First-principles data

GaCoF6 (R-3), under uniaxial strain of +0.75% in the [0001] direction
functional: v2-sregTM
remark: doubtful: the run may have ended in a false, metastable or unconverged electronic or spin state
density of states within about 0.2 eV of the Fermi level: 0.637 states/eV per atom